Calculated properties

Calculations on a Cl substitutional on O paired with an Y substitutional on Al in alpha-Al₂O₃ [No. 167] (charge 0, spin 1/2, about C1 symmetry, nucleus: Al with 5 O at 1.78 to 2.03 Å and 1 Cl at 2.12 Å, 4.15 Å from the atom with the most spin) with HSE06 hybrid DFT (remark: this charge is never the stable one; the isotropic part lacks core polarization) yield a principal ²⁷Al hyperfine coupling of smallest magnitude of 162 MHz, a principal ²⁷Al hyperfine coupling of second-largest magnitude of 162 MHz and a principal ²⁷Al hyperfine coupling of largest magnitude of 177 MHz.